* clean Ru(0001), reaction AlMe3 → C3H8Al* + H* (by C-H scission; AlMe3 = trimethylaluminium) at a full inhibitor layer of bis(dimethylamino)dimethylsilane (bound by SiMe2(NMe2)2 → SiC6H17N2* + ½ H2; 1.9 per nm²), A = 1.57 nm², P = 10 Pa: transition-state theory on r2SCAN+rVV10 (remark: not checked against measurements; an unconfirmed saddle; assumes that the H is carried off; other bonds change too; the inhibitors move aside, over an unknown barrier; with estimated vibrations) log₁₀ of the net reaction rate per surface site (s⁻¹) at 150 °C, side reactions ignored 4.5, log₁₀ of the net reaction rate per surface site (s⁻¹) at 250 °C, side reactions ignored 4.4, log₁₀ of the net reaction rate per surface site (s⁻¹) at 350 °C, side reactions ignored 4.4